r2SCAN+rVV10 gives an antiparallel bilayer of SnSe2 on ZrSe2 with its upper layer shifted 1/6 of the cell's long diagonal from AbC CbA stacking (sites lettered from the bottom, anions in capitals, strained to a common lattice, AbC AcB is at 1/3) (remark: not checked against measurements) a ΔE vs. AbC AcB stacking of 50.37 meV per unit cell, an interlayer separation measured between the facing planes of atoms of 3.485 angstrom and a potential step ΔV (upper minus lower vacuum) of 74.3 mV.

r2SCAN+rVV10 predicts that an antiparallel bilayer of PtSe2 on SnS2 with its upper layer shifted 1/6 of the cell's long diagonal from AbC CbA stacking (sites lettered from the bottom, anions in capitals, strained to a common lattice, AbC AcB is at 1/3) (remark: not checked against measurements) has a ΔE vs. AbC AcB stacking of 52.88 meV per unit cell, an interlayer separation measured between the facing planes of atoms of 3.493 angstrom and a potential step ΔV (upper minus lower vacuum) of -28.8 mV.

rev-vdW-DF2 predicts that an antiparallel PtS2 homobilayer with the stacking sequence AbC CbA (biaxially strained by +4%, stacking written from the bottom layer up, anion sites capitalized) (remark: not checked against measurements; sensitive to the choice of valence shells) has a ΔE vs. AbC AcB stacking of 133.73 meV per unit cell and an interlayer separation measured between the facing planes of atoms of 3.627 angstrom.

r2SCAN+rVV10 predicts that a stack of two oppositely oriented SnSe2 monolayers halfway between the AbC AcB and AbC BaC arrangements (biaxially strained by -2%, stacking written from the bottom layer up, anion sites capitalized) (remark: not checked against measurements) has a ΔE vs. AbC AcB stacking of 16.85 meV per unit cell and an interlayer separation measured between the facing planes of atoms of 3.289 angstrom.

DFT (LDA) gives an antiparallel SnS2 homobilayer with the stacking sequence AbC CbA (biaxially strained by -4%, stacking written from the bottom layer up, anion sites capitalized) (remark: not checked against measurements) a ΔE vs. AbC AcB stacking of 62.31 meV per unit cell and an interlayer separation measured between the facing planes of atoms of 3.617 angstrom.

r2SCAN+rVV10 predicts that an antiparallel bilayer of ZrSe2 with its upper layer shifted 1/6 of the cell's long diagonal from AbC CbA stacking (at +4% biaxial strain, sites lettered from the bottom, anions in capitals, AbC AcB is at 1/3) (remark: not checked against measurements) has a ΔE vs. AbC AcB stacking of 43.46 meV per unit cell, an interlayer separation measured between the facing planes of atoms of 3.475 angstrom and a potential step ΔV (upper minus lower vacuum) of 8.5 mV.

optB86b-vdW gives a stack of two oppositely oriented PtSe2 monolayers halfway between the AbC AcB and AbC BaC arrangements (biaxially strained by -2%, stacking written from the bottom layer up, anion sites capitalized) (remark: not checked against measurements; sensitive to the choice of valence shells) a ΔE vs. AbC AcB stacking of 26.37 meV per unit cell and an interlayer separation measured between the facing planes of atoms of 3.048 angstrom.

r2SCAN+rVV10 predicts that a stack of two oppositely oriented HfS2 monolayers halfway between the AbC AcB and AbC BaC arrangements (biaxially strained by +4%, stacking written from the bottom layer up, anion sites capitalized) (remark: not checked against measurements) has a ΔE vs. AbC AcB stacking of 13.17 meV per unit cell and an interlayer separation measured between the facing planes of atoms of 3.185 angstrom.

r2SCAN+rVV10 predicts that an antiparallel bilayer of HfSe2 with its upper layer shifted 1/6 of the cell's long diagonal from AbC CbA stacking (at -4% biaxial strain, sites lettered from the bottom, anions in capitals, AbC AcB is at 1/3) (remark: not checked against measurements) has a ΔE vs. AbC AcB stacking of 39.78 meV per unit cell, an interlayer separation measured between the facing planes of atoms of 3.461 angstrom and a potential step ΔV (upper minus lower vacuum) of 17.5 mV.

r2SCAN+rVV10 gives an antiparallel bilayer of HfS2 on ZrS2 midway between AbC AcB and AbC BaC stacking (sites labeled bottom to top, uppercase for anions and lowercase for cations, strained to the same lattice parameter) (remark: not checked against measurements) a ΔE vs. AbC AcB stacking of 12.78 meV per unit cell, an interlayer separation measured between the facing planes of atoms of 3.163 angstrom and a potential step ΔV (upper minus lower vacuum) of 19.2 mV.

rev-vdW-DF2 predicts that an antiparallel bilayer of PtSe2 on HfS2 in AbC CbA stacking (sites lettered from the bottom, anions in capitals, strained to a common lattice) (remark: not checked against measurements; sensitive to the choice of valence shells) has a ΔE vs. AbC AcB stacking of 73.51 meV per unit cell and an interlayer separation measured between the facing planes of atoms of 3.590 angstrom.